DFT results

Compound & Symmetry & Method & Valence-band spin-orbit splitting ΔSO [eV] & Spin splitting ΔEVB [meV] & VB spin-splitting coefficient α [eV Å] & Conduction-band spin splitting [meV] & Spin-splitting strength α in the conduction band [eV Å] \\
\hline
Al6Ge5 & R-3c & r²SCAN + SOC & 0.14 & 0.00 & 0.00 & 0.00 & 0.00 \\
BaAg2Te2 & P-3m1 & r²SCAN + SOC & 0.61 & 0.00 & 0.00 & 0.00 & 0.00 \\